First-principles data

non-crystalline Ga-Zn oxide of metal composition Ga:Zn = 2:1, O atom (neighbours Ga at 1.90 Å (which has 4 O), Ga at 1.92 Å (4 O), Zn at 2.02 Å (4 O), Zn at 2.23 Å (5 O); 2.69 Å from the defect) at an O vacancy holding one H (charge +1; as H on metal; the missing O was bonded to 2 Ga and 1 Zn; nearest metals Ga at 1.8 Å, Zn at 2.2 Å, Ga at 2.8 Å, Ga at 3.1 Å and Ga at 3.3 Å) | r2SCAN (remark: such values missed their lab check; a learned potential made the glass) | ¹⁷O quadrupole coupling constant (C_Q) 2.45 MHz | EFG asymmetry parameter η 0.49
amorphous InGaZnO4 of low density (5.24 g/cm³), O atom (bonded to 1 In and 2 Ga; 3.42 Å from the defect) at interstitial H (charge -1; as a hydroxyl; nearest metals Zn at 2.6 Å, In at 2.7 Å, In at 2.7 Å, Ga at 3.0 Å and Ga at 3.3 Å) | LAK on r²SCAN geometries (remark: such values missed their lab check; a learned potential made the glass; metals trap two of the electrons, and in HSE06 such forms are almost never as stable as charge +1; includes a lasting rearrangement of the glass) | ¹⁷O quadrupole coupling constant (C_Q) 4.49 MHz
amorphous phase of In-Ga-Zn-O with 1:3:6 cation stoichiometry, O atom (bonded to 1 In, 1 Ga and 1 Zn at 1.83 to 2.09 Å) (the lower in coupling of 2 such), no defects, quench #4 | r2SCAN (remark: such values missed their lab check; a learned potential made the glass) | ¹⁷O quadrupole coupling constant (C_Q) 4.55 MHz | EFG asymmetry parameter η 0.19
amorphous phase of In-Ga-Zn-O with 1:2:1 cation stoichiometry, O atom (bonded to 2 Ga and 1 Zn at 1.85 to 2.03 Å), no defects, quench #4 | LAK on r²SCAN geometries (remark: such values missed their lab check; a learned potential made the glass) | ¹⁷O quadrupole coupling constant (C_Q) 5.27 MHz
amorphous phase of In-Ga-Zn-O with 1:3:2 cation stoichiometry, O atom (bonded to 1 In, 1 Ga and 1 Zn; 2.94 Å from the defect) at an O vacancy holding one H (charge -1; as H on metal; the missing O was bonded to 2 In, 1 Ga and 1 Zn; nearest metals Ga at 1.8 Å, In at 1.9 Å, Zn at 2.6 Å, In at 3.0 Å and Ga at 3.6 Å) | HSE06 on r²SCAN geometries (remark: such values missed their lab check; a learned potential made the glass; it may ionize in a larger cell; metals trap two of the electrons, and in HSE06 such forms are almost never as stable as charge +1) | ¹⁷O quadrupole coupling constant (C_Q) 5.24 MHz
non-crystalline In-Zn oxide of metal composition In:Zn = 2:1, O atom (bonded to 4 In; 3.03 Å from the defect) at an O vacancy holding two H (charge +2; as one H on metal and a hydroxyl; the missing O was bonded to 4 In; nearest metals In at 2.1 Å, In at 2.2 Å, In at 2.7 Å, In at 3.1 Å and In at 3.5 Å) | r2SCAN (remark: such values missed their lab check; a learned potential made the glass; the sign means little, as η is near 1) | ¹⁷O quadrupole coupling constant (C_Q) 1.45 MHz | EFG asymmetry parameter η 0.96
amorphous Ga-Zn oxide (Ga:Zn = 1:2), O atom (neighbours Zn at 1.97 Å (which has 4 O), Zn at 1.99 Å (4 O), Ga at 2.06 Å (5 O), Zn at 2.11 Å (5 O); 2.62 Å from the defect) at an O vacancy (charge +2; the missing O was bonded to 4 Zn; nearest metals Zn at 2.2 Å, Zn at 2.6 Å, Zn at 3.0 Å, Ga at 3.1 Å and Zn at 3.2 Å) | r2SCAN (remark: such values missed their lab check; a learned potential made the glass; the sign means little, as η is near 1) | ¹⁷O quadrupole coupling constant (C_Q) 2.40 MHz | EFG asymmetry parameter η 0.95
amorphous In-Zn oxide (In:Zn = 1:3), O atom (bonded to 1 In and 3 Zn; 4.00 Å from the defect) at an O vacancy (charge 0; the missing O was bonded to 1 In and 3 Zn; nearest metals Zn at 1.7 Å, Zn at 1.9 Å, In at 2.2 Å, Zn at 2.4 Å and Zn at 3.1 Å) | HSE06 on r²SCAN geometries (remark: such values missed their lab check; a learned potential made the glass; it may ionize in a larger cell) | ¹⁷O quadrupole coupling constant (C_Q) 3.71 MHz
amorphous In-Ga-Zn oxide (In:Ga:Zn = 2:2:1), O atom (bonded to 3 Ga; 3.96 Å from the defect) at interstitial H (charge -1; as a hydroxyl; nearest metals Ga at 2.3 Å, In at 2.5 Å, In at 2.7 Å, In at 2.9 Å and Zn at 3.2 Å) | LAK on r²SCAN geometries (remark: such values missed their lab check; a learned potential made the glass; metals trap two of the electrons, and in HSE06 such forms are almost never as stable as charge +1) | ¹⁷O quadrupole coupling constant (C_Q) 4.75 MHz
amorphous phase of In-Ga-Zn-O with 5:1:6 cation stoichiometry, O atom (bonded to 4 In and 1 Zn at 2.05 to 2.63 Å), no defects, quench #3 | LAK on r²SCAN geometries (remark: such values missed their lab check; a learned potential made the glass) | ¹⁷O quadrupole coupling constant (C_Q) 1.11 MHz
Ga2O3 in the amorphous phase, O atom (bonded to 3 Ga; 3.37 Å from the defect) at an O vacancy (charge +2; the missing O was bonded to 3 Ga; nearest metals Ga at 2.4 Å, Ga at 2.5 Å, Ga at 2.6 Å, Ga at 3.5 Å and Ga at 3.5 Å) | LAK on r²SCAN geometries (remark: such values missed their lab check; a learned potential made the glass; includes a lasting rearrangement of the glass) | ¹⁷O quadrupole coupling constant (C_Q) -5.68 MHz
In2O3 in the amorphous phase, O atom (bonded to 3 In; 2.90 Å from the defect) at interstitial H (charge -1; as H on metal; nearest metals In at 1.9 Å, In at 2.0 Å, In at 2.8 Å, In at 2.8 Å and In at 3.3 Å) | LAK on r²SCAN geometries (remark: such values missed their lab check; a learned potential made the glass; usually not the lowest form at this charge) | ¹⁷O quadrupole coupling constant (C_Q) 4.25 MHz
amorphous In-Ga-Zn oxide (In:Ga:Zn = 2:1:2), O atom (bonded to 2 In, 1 Ga and 1 Zn at 1.86 to 2.49 Å), defect-free, quenched sample 3 | LAK on r²SCAN geometries (remark: such values missed their lab check; a learned potential made the glass) | ¹⁷O quadrupole coupling constant (C_Q) 2.94 MHz
amorphous phase of In-Ga-Zn-O with 10:1:1 cation stoichiometry, O atom (bonded to 3 In and 1 Ga; 2.84 Å from the defect) at interstitial H (charge +1; as a hydroxyl; nearest metals In at 2.6 Å, In at 2.6 Å, Ga at 2.7 Å, In at 3.1 Å and Zn at 3.2 Å) | HSE06 on r²SCAN geometries (remark: such values missed their lab check; a learned potential made the glass) | ¹⁷O quadrupole coupling constant (C_Q) -2.22 MHz
amorphous phase of In-Ga-Zn-O with 1:1:2 cation stoichiometry, O atom (bonded to 1 In and 3 Zn at 1.97 to 2.14 Å), no defects, quench #6 | LAK on r²SCAN geometries (remark: such values missed their lab check; a learned potential made the glass; the sign means little, as η is near 1) | ¹⁷O quadrupole coupling constant (C_Q) 1.37 MHz
amorphous In-Ga-Zn oxide (In:Ga:Zn = 1:4:1), O atom (bonded to 2 In, 1 Ga and 1 Zn at 1.82 to 2.34 Å), defect-free, quenched sample 1 | LAK on r²SCAN geometries (remark: such values missed their lab check; a learned potential made the glass) | ¹⁷O quadrupole coupling constant (C_Q) -3.67 MHz
amorphous In-Ga-Zn oxide (In:Ga:Zn = 4:2:3), O atom (bonded to 2 In, 1 Ga and 1 Zn; 3.90 Å from the defect) at an O vacancy holding one H (charge -1; as H on metal; the missing O was bonded to 2 In and 1 Ga; nearest metals In at 1.9 Å, In at 2.1 Å, Ga at 2.9 Å, In at 3.1 Å and Ga at 3.2 Å) | LAK on r²SCAN geometries (remark: such values missed their lab check; a learned potential made the glass; it may ionize in a larger cell; metals trap two of the electrons, and in HSE06 such forms are almost never as stable as charge +1; includes a lasting rearrangement of the glass) | ¹⁷O quadrupole coupling constant (C_Q) 2.27 MHz
non-crystalline Ga-Zn oxide of metal composition Ga:Zn = 5:1, O atom (bonded to 2 Ga and 1 Zn; 2.78 Å from the defect) at an O vacancy holding one H (charge -1; as H on metal; the missing O was bonded to 2 Ga and 2 Zn; nearest metals Ga at 1.4 Å, Ga at 1.7 Å, Ga at 2.1 Å, Ga at 3.0 Å and Ga at 3.6 Å) | r2SCAN (remark: such values missed their lab check; a learned potential made the glass; metals trap two of the electrons, and in HSE06 such forms are almost never as stable as charge +1) | ¹⁷O quadrupole coupling constant (C_Q) 4.01 MHz | EFG asymmetry parameter η 0.46
amorphous phase of In-Ga-Zn-O with 3:1:1 cation stoichiometry, O atom (bonded to 2 In and 1 Zn; 3.41 Å from the defect) at interstitial H (charge -1; as a hydroxyl; nearest metals In at 2.7 Å, In at 2.7 Å, In at 2.9 Å, In at 3.0 Å and Ga at 3.0 Å) | HSE06 on r²SCAN geometries (remark: such values missed their lab check; a learned potential made the glass; metals trap two of the electrons, and in HSE06 such forms are almost never as stable as charge +1) | ¹⁷O quadrupole coupling constant (C_Q) 3.71 MHz
amorphous In-Ga-Zn oxide (In:Ga:Zn = 4:1:1), O atom (bonded to 2 In and 1 Ga; 3.05 Å from the defect) at an O vacancy (charge +2; the missing O was bonded to 2 In and 1 Ga; nearest metals In at 2.1 Å, In at 2.2 Å, Ga at 2.2 Å, In at 3.2 Å and In at 3.9 Å) | HSE06 on r²SCAN geometries (remark: such values missed their lab check; a learned potential made the glass) | ¹⁷O quadrupole coupling constant (C_Q) -5.03 MHz
amorphous phase of In-Ga-Zn-O with 3:2:1 cation stoichiometry, O atom (bonded to 2 In and 1 Ga; 3.44 Å from the defect) at interstitial H (charge -1; as a hydroxyl; nearest metals In at 2.6 Å, In at 2.7 Å, In at 2.9 Å, In at 2.9 Å and Ga at 3.2 Å) | LAK on r²SCAN geometries (remark: such values missed their lab check; a learned potential made the glass; it may ionize in a larger cell; metals trap two of the electrons, and in HSE06 such forms are almost never as stable as charge +1) | ¹⁷O quadrupole coupling constant (C_Q) 4.43 MHz
non-crystalline In-Ga oxide of metal composition In:Ga = 3:1, O atom (bonded to 2 In and 1 Ga; 3.54 Å from the defect) at an O vacancy (charge 0; the missing O was bonded to 1 In and 2 Ga; nearest metals Ga at 2.0 Å, In at 2.0 Å, Ga at 2.7 Å, Ga at 3.2 Å and In at 3.5 Å) | LAK on r²SCAN geometries (remark: such values missed their lab check; a learned potential made the glass) | ¹⁷O quadrupole coupling constant (C_Q) 4.98 MHz
amorphous phase of In-Ga-Zn-O with 5:1:3 cation stoichiometry, O atom (bonded to 4 In at 2.08 to 2.31 Å) (the lower in coupling of 2 such), no defects, quench #3 | r2SCAN (remark: such values missed their lab check; a learned potential made the glass; the sign means little, as η is near 1) | ¹⁷O quadrupole coupling constant (C_Q) 2.50 MHz | EFG asymmetry parameter η 0.99
amorphous Ga-Zn oxide (Ga:Zn = 1:5), O atom (bonded to 2 Ga and 1 Zn; 2.53 Å from the defect) at an O vacancy holding two H (charge +2; as one H on metal and a hydroxyl; the missing O was bonded to 2 Ga and 1 Zn; nearest metals Ga at 1.4 Å, Zn at 1.9 Å, Ga at 2.3 Å, Zn at 3.6 Å and Zn at 3.6 Å) | HSE06 on r²SCAN geometries (remark: such values missed their lab check; a learned potential made the glass; includes a lasting rearrangement of the glass) | ¹⁷O quadrupole coupling constant (C_Q) 5.80 MHz